DFT results

Experimentally, unstrained MnSb (NiAs type, P63/mmc) has an ordered moment of 3.3 μB (powder, for Mn, 293 K, magnetic form factor extrapolated to zero scattering vector, neutron diffraction). revTPSS predicts that NiAs-type MnSb (fixed MnBi cell) has an electronic density of states near the Fermi level (within about 0.2 eV) of 0.471 states/eV per atom, a spin polarization near the Fermi level of 6.33 % and a highest spin moment of any atom of 3.562 μB.

PBE+D3(BJ) gives W2SnS6 (P3m1) (+6.75% shear strain between [1-100] and [11-20]) an electronic density of states near the Fermi level (within about 0.2 eV) of 0.089 states/eV per atom, an elastic strain energy of 19.71 meV atom⁻¹ and a shear component of the stress tensor of 4.888 GPa.

DFT-PBEsol gives Li2PbSn (P4/mmm) (-3% uniaxial strain along [110]) (remark: doubtful: the k-mesh, or the interpolation on it, may be too coarse) an electronic density of states near the Fermi level (within about 0.2 eV) of 0.391 states/eV per atom and a mean magnitude of the group velocity on the Fermi surface of 9.543 10⁵ m/s.

DFT-PBE predicts that Zr3VC4 (Pm-3m) (+2% biaxial strain in the (110) plane, other dimensions held) has an electronic density of states near the Fermi level (within about 0.2 eV) of 0.372 states/eV per atom.